Calculations on InTlLa3 [Imm2] with rev-vdW-DF2 yield a mean density of states in a window of roughly ±0.4 eV centred on EF of 1.087 states/eV per atom and a formation energy referenced to the Immm phases of La3In2 and La3Tl2 of 0.599 meV per atom.
With optB86b-vdW, we obtain for Co3V [Pm-3m] a mean density of states in a window of roughly ±0.4 eV centred on EF of 0.995 states/eV per atom.
Calculations on SnInSb [P3m1] with vdW-DF3-opt1 yield a mean density of states in a window of roughly ±0.4 eV centred on EF of 0.389 states/eV per atom.
With MS-B86bl, we obtain for ordered Ba0.5Ca0.5Mo2O4 [Amm2] (ε_[001] = +1.2%, uniaxial) a mean density of states in a window of roughly ±0.4 eV centred on EF of 0.306 states/eV per atom.